Calculations on (cyclopentadienyl)trimethoxohafnium adsorbed on a full inhibitor layer of acetylacetone (enol) (bound by Hacac → C5H7O2* + ½ H2; 2.5 per nm²) on clean (0001) facet of Ru (surface cell area 1.57 nm²) with rev-vdW-DF2//r2SCAN+rVV10 (remark: not checked against measurements) yield a molecular adsorption energy (negative if bound) of -0.75 eV. With DD-PBE0, we obtain for amorphous InGaZnO4 (cooled at 3 K/ps) (remark: a learned potential made the glass; larger cells give narrower gaps) a calculated gap with tail states of 3.54 eV. Calculations on the gas-phase reaction Cd(NEtMe)2 → Cd(NHMe)(NEtMe) + C2H4 with transition-state theory on PBE0-D3(BJ) (remark: not checked against measurements; a lower saddle may have been missed) yield a log10 of the high-pressure rate constant in s⁻¹ (200 °C) of -13.4, a log10 of the high-pressure rate constant in s⁻¹ (300 °C) of -8.7 and a log10 of the high-pressure rate constant in s⁻¹ (400 °C) of -5.4. With scalar-relativistic r2SCAN, we obtain for the isolated neutral He–Bi diatomic system (state: lowest found, ratio: interaction energy / unscreened nuclear repulsion energy) (remark: not checked against measurements; lacks spin-orbit coupling, which matters here) a screening function (2 Å apart) of 0.00129, a screening function (2.2 Å apart) of 0.000815, a screening function (2.4 Å apart) of 0.000509, a screening function (2.6 Å apart) of 0.000315, a screening function (2.8 Å apart) of 0.000194 and a screening function (3 Å apart) of 0.000118. With r2SCAN+rVV10, we obtain for an individual Mo atom on the (0001) surface of Re (remark: this method missed its lab check on barriers) a hopping diffusion barrier in the easiest direction of 0.308 eV. Calculations on the γ-line for a rigid shift of 1/2[1-10] on the (111) plane of Al [No. 225] with DFT-r2SCAN (remark: not checked against measurements) yield a unstable stacking fault energy (also relaxed sideways) of 217 mJ/m² and a fraction of the slip at the energy's maximum (also relaxed sideways) of 0.3. Calculations on zirconium-doped wurtzite GaN (6.25% of the cation sites) with 2.08% compensating cation vacancies (zero stress, single Ga44Zr3N48 SQS, lowest-energy unconstrained switching path found, 48 f.u. reversed) with r2SCAN+rVV10 (remark: not checked against measurements) yield a switching barrier of 103.0 meV per formula unit. With r2SCAN on HSE06 geometries, we obtain for the Zn–Zn complex (ZnSi–ZnSi) in Si (charge 0, spin 1, about D3d symmetry, nucleus: Zn with 3 Si at 2.38 Å and 1 Zn at 2.80 Å, part of the defect, 2.38 Å from the atom with the most spin, mean of 2 alike) (remark: the ground state is unsure; probably depends on the cell's size; the isotropic part lacks core polarization) an isotropic ⁶⁷Zn hyperfine coupling a of -10.9 MHz and an axial ⁶⁷Zn hyperfine coupling b (A∥ = a + 2b) of -2.78 MHz. Calculations on CH3Cl* → CH3* + Cl* on Rh(211) with optB88-vdW//rev-vdW-DF2 (remark: the same calculation in rev-vdW-DF2 missed its lab check) yield an activation barrier from the adsorbed reactant of 0.49 eV and an energy of the transition state relative to the gas-phase reactant of -0.38 eV. Calculations on the gas-phase dissociative ionization e⁻ + SnCl2(OEt) → SnCl(OEt) + Cl⁺ + 2 e⁻ with PBE0-D3(BJ)//ωB97X-D3(BJ) (remark: not checked against measurements) yield a thermochemical threshold energy at 0 K of 14.87 eV. With rev-vdW-DF2, we obtain for monolayer WS2 with an adsorbed Ir_6 cluster (lowest-energy isomer identified, without surface reaction) (remark: the same calculation in r2SCAN+rVV10 missed its lab check) a binding energy per atom against isolated adatoms (positive if bound) of 1.91 eV, an energy to detach one atom as an isolated adatom of 2.69 eV, an energy per atom relative to the bulk metal of 2.71 eV, a binding energy per atom against free atoms (positive if bound) of 5.00 eV and an energy to split into adsorbed clusters of 3 and 3 atoms of 4.60 eV. With RPBE, we obtain for the Si adatom on the Si-terminated (101) surface of ThSi2-type LaSi2 (top atoms rearranged into the most stable geometry found in the bulk-terminated surface cell) (remark: not checked against measurements) an effective formation energy (against the bulk, stoichiometric crystal at 300 °C) of 0.18 eV. With ωB97M-V//r2SCAN+rVV10, we obtain for the ligand transfer F* + AlCl3 → Cl* + AlFCl2, which hands Cl to a top Si atom (originally bonded to 3 O and 1 F) on alpha-cristobalite SiO2 (101) surface bearing 4.9 F per square nanometre (1.63 nm² supercell) (remark: r2SCAN+rVV10 missed its lab check on barriers; a higher saddle may lie on the way) an activation barrier (from the adsorbed state) of 0.91 eV, a transition-state energy (relative to the separated reactants) of 0.20 eV, a reverse barrier (from the adsorbed products) of 0.73 eV and an overall barrier (largest rise from any state to a later one, desorption included) of 0.99 eV. Calculations on anatase TiO2 co-doped with 1 B on Ti and 1 F on O sites per 8 formula units (most favorable arrangement found, P1 symmetry, no external stress) with r2SCAN+rVV10 (remark: not checked against measurements) yield a mean bond length of B of 1.379 Å, an effective coordination number of B of 3, a mean bond length of Ti of 1.934 Å and an effective coordination number of Ti of 5.7. With CCSD(T)//ωB97X-D3(BJ), we obtain for the gas-phase dissociative electron attachment e⁻ + BBr3(CO) → BBr3⁻ + CO (remark: not checked against measurements) a thermochemical threshold energy at 0 K of -0.92 eV. Calculations on the isolated neutral As–Sn diatomic system (lowest-energy electronic state found) with scalar-relativistic r2SCAN yield an energy of the next electron configuration found above the lowest (0.3 Å apart) of 0.55 eV, an energy of the next electron configuration found above the lowest (0.45 Å apart) of 0.21 eV, an energy of the next electron configuration found above the lowest (0.5 Å apart) of 0.02 eV, an energy of the next electron configuration found above the lowest (0.6 Å apart) of 0.22 eV, an energy of the next electron configuration found above the lowest (2 Å apart) of 0.77 eV and an energy of the next electron configuration found above the lowest (2.2 Å apart) of 0.14 eV. With ωB97M-V/SMD//B3LYP-D4, we obtain for cleavage of the Si–O bond by the oxygen atom of NH2OH in a Si(OH)2F-OSi(OH)3 cluster representing SiO2 in water (3 additional explicit water molecules, 1 M etchant, associative mechanism) (remark: this method missed its lab check; in ωB97M-V/SMD it lies below a neighboring minimum, so is no barrier from that side) a Gibbs energy of the second transition state relative to the separated reactants (3 H transfers, 25 °C) of 66.1 kJ/mol. Calculations on Pt substituting for one Al atom at a depth of 4.2 Å in Al/Ni-terminated NiAl(110) with rev-vdW-DF2 yield a height of Pt above the clean surface's top atoms of -4.16 Å, a displacement of Pt from the lattice site of 0.01 Å, a distance from Pt to the nearest Ni of 2.62 Å, a distance from Pt to the nearest Al of 2.78 Å, a Bader charge of Pt of -1.32 e and a largest displacement of a host atom of 0.15 Å. With DFT-r2SCAN, we obtain for layered hexagonal (held flat) GaN with Lu on 16.7% of the cation sites (clamped to the wurtzite phase's (0001) plane at -1% biaxial strain, one quasi-random Ga40Lu8N48 cell) (remark: not checked against measurements) an energy relative to the wurtzite film of 496.8 meV per formula unit. With RPBE, we obtain for F at the Σ5 (310)[001] symmetric tilt grain boundary in bcc Mo (solute concentration per unit boundary area: 1.27 nm⁻²) (remark: the same calculation in r2SCAN missed its lab check) a segregation energy from its most stable site in bulk Mo (negative if bound) (most stable site) of -2.11 eV. With DFT-HSE06, we obtain for Heusler InNi2Mg [No. 225] (remark: not checked against measurements; this method has a lower state, which isn't used) a Fermi surface area summed over both spins of 40.2 Å⁻², a mean Fermi velocity of 9.27 ×10⁵ m/s and a density of states at the Fermi level of 0.396 states/(eV atom). With HSE06 ΔSCF on r2SCAN+rVV10 geometries, we obtain for a surface N atom (bonded to H and Si, and to C of the adsorbate; 0.3 Å below the adsorbate-free surface's top heavy atom) beside reacted W(CO)6 (inserted into a surface Si-N bond) on amorphous Si3N4 with 4.3 NH2 and 4.3 NH per nm² (coverage 0.86 per nm²) (remark: its lab check passed, but had no case like this; one small patch, and a learned potential made the glass; the surface is metastable, as it has a lower form; other products may be lower) a core-level N 1s binding energy (from the vacuum level of the adsorbate-free surface, calibrated to one measured line) of 402.85 eV and a core-level N 1s binding-energy shift (relative to the substrate's own line) of 1.77 eV. Calculations on an O atom (neighbours Ga at 1.91 Å (which has 5 O), Zn at 1.94 Å (4 O), In at 2.08 Å (5 O)) in amorphous phase of In-Ga-Zn-O with 5:1:6 cation stoichiometry (pristine, quenched model 2, 1 eV broadening, energies calibrated against the measured ZnO peak) with r2SCAN with a full core hole (remark: not checked against measurements; a learned potential made the glass) yield a peak cross-section of the O K-edge absorption (1st of 3 peaks) of 0.89 Mb, a peak cross-section of the O K-edge absorption (2nd of 3 peaks) of 0.81 Mb and a peak cross-section of the O K-edge absorption (3rd of 3 peaks) of 0.36 Mb. Calculations on an O vacancy (charge +1; the missing O was bonded to 3 Ga; nearest metals Ga at 1.6 Å, Ga at 1.9 Å, Ga at 2.2 Å, In at 3.2 Å and Ga at 3.7 Å) in amorphous ternary oxide containing indium and gallium in a mole ratio of 1 to 2 with DFT-HSE06 (remark: not checked against measurements; a learned potential made the glass) yield an energy relative to the mean of the two neighbouring charge states (positive if this form is never stable) of 0.53 eV.